LDA run on InAlS2 [C2/m] (remark: doubtful: it includes the strain energy of another functional's geometry) finished: heat of formation = -0.89 eV atom⁻¹
r2SCAN+D3(BJ) run on C4H8N3O4As [P1], at the lattice parameters of C4H8N3O4P (remark: doubtful: two programs disagree under rVV10) finished: directional harmonic mean hole mass ⟨1/mh*⟩⁻¹ = 4.684 mₑ
WC run on SrYMg4Pt2 [Amm2] (remark: doubtful: it includes the strain energy of another functional's geometry) finished: heat of formation = -0.62 eV atom⁻¹
PBEsol run on Ag3Cu2F7 [I4/mmm], pressurized to 16 GPa finished: density of states within about 0.4 eV of the Fermi energy = 0.279 states/eV per atom